Sb substituting for Te in ZrOTe (space group P4/nmm) (1 in 8) was studied in PET-OMat-S (machine-learned potential) (remark: doubtful: it includes the strain energy of another functional's geometry), where its substitution energy E_sub equals 1.33 eV.

Within PBEsol, V substituting for Cr in Sc2CrIr5B2 (space group P4/mbm) (1 in 4) is found to have a substitution energy E_sub of -1.05 eV.